DFT results

According to HSE, Ag₂ZnSiS₂Se₂ (C2, #5) has a mean distance from the Ag site to its 4 nearest neighbours of 2.611 Å.